Simulation summary

Calculations on ordered Mg₀.₇₅Zn₀.₂₅O [Cmmm, orthorhombic] with revPBE yield a theoretical E_gap of 3.55 eV.
Calculations on the niobium vanadium carbide Nb₃VC₂ [P3m1, trigonal] with DFT-PBE yield a theoretical E_gap of 0.00 eV.
With GW (G0W0@PBE), we obtain for RbPF₆ [R3̄, rhombohedral] a theoretical E_gap of 12.20 eV.
With DFT (LDA), we obtain for a free-standing 2D crystal of GeBiSbS₄ (remark: doubtful: so small a gap may close between the k-points) a theoretical E_gap of 0.05 eV.
Calculations on ordered Mg₀.₅Cd₀.₅S [P3m1, trigonal] ([112̄0] axis strained uniaxially by -3%) with GW (G0W0@PBE) yield a theoretical E_gap of 3.07 eV.
With DFT (LDA), we obtain for nitratine (NaNO₃) [R3̄c, rhombohedral] a theoretical E_gap of 3.08 eV.
With optB88-vdW, we obtain for MgZn₂S₂Se [P3m1, trigonal] a theoretical E_gap of 2.02 eV.
Calculations on the zirconium hafnium oxide Zr₂HfO₆ [I4/mmm, tetragonal] with GLLB-SC yield a theoretical E_gap of 6.35 eV.